DFT results

Calculations on orthorhombic HfTaB4 (space group Immm) with DFT (r2SCAN) yield a mass per unit volume of 11.79 g cm⁻³, an energy above the convex hull of competing phases of 23 meV per atom, a cohesive energy Ec of 7.40 eV per atom and a density of states at the Fermi energy of 0.21 per eV per atom. Calculations on tetragonal ordered Sn0.125Ge0.75Si0.125 (space group I-42m) with hybrid DFT (HSE06) yield a magnetic moment of 0.00 μB/atom. Calculations on CaNdAlTiO6 (space group Pc) with DFT (r2SCAN) (remark: 4f moments left out) yield a magnetic moment of 0.00 μB/atom. Calculations on the (110) tetragonal Al8Ge surface (space group I4/mmm) with DFT (r2SCAN) yield a surface energy γ of 0.91 J/m².